Crystal  Symmetry  System  Method  Result
In$_{2}$Cu$_{7}$FeMg$_{2}$  P2$_{1}$  intermediate defect pair  r2SCAN  density of states N(E) averaged over approximately E$_{F}$ ± 0.4 eV 0.417 states/eV per atom; spin polarization ratio near the Fermi energy -8.68 %; total spin moment m$_{s}$ of the cell 5.903 Bohr magnetons; highest spin magnetic moment among all atomic sites 3.022 Bohr magnetons
Ni5Al2Ge  C2/m  -  LDA  density of states N(E) averaged over approximately E$_{F}$ ± 0.4 eV 0.587 states/eV per atom
Sc$_{5}$N$_{4}$  R$\bar{3}$m  neutral V$_\text{Sc}$ defect (site 1 of 3), calculated in a cell of 36 atoms  HISS  density of states N(E) averaged over approximately E$_{F}$ ± 0.4 eV 0.258 states/eV per atom
Pd3Si  I-4  -  PBEsol  density of states N(E) averaged over approximately E$_{F}$ ± 0.4 eV 0.426 states/eV per atom; G$_{VRH}$ 38.49 GPa; Young's modulus E in the Hill approximation 108.5 GPa; elastic modulus C$_{11}$ 228.0 GPa; elastic modulus C$_{12}$ 201.5 GPa; elastic modulus C$_{13}$ 169.1 GPa